Simulation summary

When a defect pair of substitutional B on the Al site and substitutional Y on the Al site in AlN (aluminum nitride) (charge -1, spin 1/2, about Cs symmetry, nucleus: Al with 4 N at 1.88 to 1.92 Å and 1 B at 2.39 Å, 2.39 Å from the atom with the most spin, mean of 2 alike) is calculated with HSE (remark: the isotropic part lacks core polarization), the smallest-magnitude principal value of the ²⁷Al hyperfine tensor is 6.18 MHz, the ²⁷Al principal hyperfine constant Aii (middle in magnitude) is -16.7 MHz and the ²⁷Al principal hyperfine constant Aii (largest in magnitude) is -16.9 MHz.

When an O atom (bonded to 1 In and 3 Ga; 3.67 Å from the defect) at an O vacancy (charge +2; the missing O was bonded to 2 In, 1 Ga and 1 Zn; nearest metals In at 2.1 Å, Ga at 2.2 Å, In at 2.3 Å, Zn at 2.6 Å and In at 3.2 Å) in In-Ga-Zn oxide (amorphous, 2:3:1 metal atomic ratio) is calculated with r²SCAN (remark: such values missed their lab check; a learned potential made the glass), the C_Q (e²qQ/h) of ¹⁷O is 1.99 MHz and the quadrupolar asymmetry parameter ηQ is 0.66.